Computed values

We ran hybrid DFT (HSE06) on B on Mg's site in MgO (Fm-3m) (charge 0, spin 1/2, about C3v symmetry, nucleus: Mg with 6 O at 1.96 to 2.13 Å, 4.7 Å from the atom with the most spin, mean of 3 alike) (remark: the isotropic part lacks core polarization) and found that its isotropic part of the ²⁵Mg hyperfine tensor is -3.04 MHz and its anisotropic ²⁵Mg hyperfine coupling constant b (A∥ = a + 2b) is -0.17 MHz.